formula, case, functional, remark, work function change upon coating [eV]
(111) face of bare copper, "ordered monolayer of the phosphonic acid C4H11O3P (R-PO(OH)2 → RPO3H* + ½ H2, R = butyl), packing density 4.55 molecules/nm², 1 per supercell", rev-vdW-DF2, this kind of calculation missed its lab check; such changes were mostly too negative, -1.16